Computed values

compound	system	theory	remark	result
clean (110)-oriented NiAl surface	P atom (bonded to 2 Ni and 2 Al of the surface) of reacted PCl3 (split into P (on Al and Ni) and 3 × Cl (on Al and Ni)), surface coverage 1.08 nm⁻²	r2SCAN+rVV10	other products may be lower	shortest P–Ni bond length to the surface 2.23 Å; maximum bond length r_max(P–Ni_surf) 2.25 Å; shortest P–Al bond length to the surface 2.42 Å; maximum bond length r_max(P–Al_surf) 2.48 Å; height z (z = 0 at the top heavy atom of the adsorbate-free surface) 1.5 Å
a-InGaZnO (In:Ga:Zn = 1:2:1)	O atom (bonded to 1 In and 2 Ga at 1.85 to 2.08 Å), pristine structure from quench run 3	HSE06 on r2SCAN geometries	such values missed their lab check; a learned potential made the glass	¹⁷O quadrupolar coupling constant C_Q 5.09 MHz